Calculated properties

Compound	Case	Method	Remark	Result
α-cristobalite SiO<sub>2</sub>(101) surface with 4.9 single silanol groups per nm²	gain peak (mostly the umbrella of CH3 bonded to C) in the infrared difference spectrum (after less before, reacting groups only, field normal to the surface, 20 cm-1 line width) of the step O-H* + SiMe3(NEt2) → O-SiMe2(NEt2)* + CH4, cell covering 1.6 square nanometres	r2SCAN+rVV10	not checked against measurements; the product may have lower forms	IR intensity increase ΔI per cell, as one line of the same peak height 21 km/mol
amorphous Ga-Zn oxide (Ga:Zn = 1:5)	defect-free	LAK ΔSCF on r2SCAN geometries	such values missed their lab check; a learned potential made the glass	change in the mean O 1s − Zn 2p binding-energy difference relative to crystalline ZnO, highest of 7 quenched samples -0.11 eV; 1σ spread of the change in the mean binding energy difference (O 1s − Zn 2p) across 7 quenched samples 0.1 eV
amorphous Si<sub>3</sub>N<sub>4</sub> with surface densities of 4.3 F per nm² and 4.3 NH per nm²	Al atom (bonded to 3 Cl, and to N of the surface) of intact adsorbed AlCl3, adsorbate coverage of 0.86 per nm²	r2SCAN ΔSCF on r2SCAN+rVV10 geometries	not checked against measurements; one small patch, and a learned potential made the glass; the surface is metastable, as it has a lower form	E<sub>B</sub>(Al 2p3/2) − E<sub>B</sub>(Al 2p3/2 of Al bonded to 3 Cl in gas-phase AlCl<sub>3</sub>) -3.03 eV; initial-state Al 2p3/2 chemical shift referenced to Al bonded to 3 Cl atoms in the free AlCl<sub>3</sub> molecule -1.85 eV; screening contribution to the Al 2p3/2 binding energy shift with respect to Al bound to 3 Cl atoms in gaseous AlCl<sub>3</sub> -1.18 eV
4H-SiC	silicon–germanium complex (Si<sub>C</sub>–Ge<sub>Si</sub>), hk pair with h on the Si sublattice and k on the C sublattice, net magnetic moment 1 μB when the charge is +1 and 0 μB when it is 0	DFT (r2SCAN)	the same atoms are lower as another defect; such barriers missed their lab check, and real ones can be far lower	classical h⁺ capture barrier (CCD curve crossing, q<sub>initial</sub> = 0) 0.03 eV; activation barrier for capture of a hole at charge 0, Marcus model 0.03 eV